DFT results

1. Si dangling bond (Ge, O, Si back bonds) near the interface in HfO₂/SiO₂/Si₀.₇₅Ge₀.₂₅(001) strained to match Si, 0.6 Å into the Si0.75Ge0.25 from interface 1, the upper (001) face of Si0.75Ge0.25 against SiO2, total charge -1, reaction: Si-H + H in a bond of the channel → bare Si + H2: HISS (remark: one path at one site in one model; the bonds that change differ from those named; an end point may not be fully relaxed; more than one step, with one saddle converged; the same calculation in HSE06 missed its lab check) energy of the transition state relative to the neutral dangling bond alone, H2 in the gas and an electron at the conduction edge of Si0.75Ge0.25 1.23 eV